Simulation summary

a-Si3N4 with F and NH after structural rearrangement, recoil ejection of N from the surface, kick along the outward normal to the N atom, which has 3 N-Si bonds to the surface and lies 1.35 Å below the highest atom, 1.16 nm² cell at 0 K, one trajectory after a recoil of 11.16 eV by r2SCAN molecular dynamics (remark: a learned potential made the glass) -> perpendicular kinetic energy E⊥ of N at 4.48 fs 9.10 eV, perpendicular kinetic energy E⊥ of N at 9.86 fs 4.93 eV, perpendicular kinetic energy E⊥ of N at 17.83 fs 1.85 eV, perpendicular kinetic energy E⊥ of N at 28.33 fs 0.92 eV, perpendicular kinetic energy E⊥ of N at 44.83 fs 0.51 eV
uncovered TiN(100) substrate, recoil ejection of N from the surface, kick along the outward normal to the N atom, which has 5 N-Ti bonds to the surface and is outermost, 0.71 nm² cell at 0 K, one trajectory after a recoil of 9.635 eV by r2SCAN molecular dynamics -> perpendicular kinetic energy E⊥ of N at 62.61 fs 0.56 eV